Simulation summary

DFT (LDA) run on cubic Ba3 O1 Si1 (space group Pm3̄m) finished: B_0 = 49 GPa